First-principles data

Calculations on ordered Sn<sub>0.5</sub>Si<sub>0.5</sub>HfO<sub>4</sub> (C2/m) with DFT-r2SCAN (remark: doubtful: two programs disagree under PBEsol; without LO-TO splitting) yield a highest zone-center phonon of 830 cm-1.
Calculations on Pt5In (P-62m) (+1.6% biaxial strain in the (0001) plane) with DFT-HSE06 (remark: without LO-TO splitting) yield a highest zone-center phonon of 180 cm-1.